{"formula": "monoclinic HfO2", "sg": "P21/c, monoclinic", "case": "Re_Hf, net magnetization 2 μB (q = -1), 3 μB (q = -2)", "xc": "r2SCAN", "remark": "a lower electronic state was found; one charge is never the lowest (negative U); the spin is unsure; one vibration describes it poorly; such barriers missed their lab check, and real ones can be far lower", "classical barrier for electron capture at charge state -1 (configuration-coordinate diagram) [eV]": 1.05}